Calculations on a (10$\bar{1}$3)-oriented surface of AcPdSi (space group P6$_{3}$/mmc) with r2SCAN meta-GGA yield a work function Φ of 3.1 eV.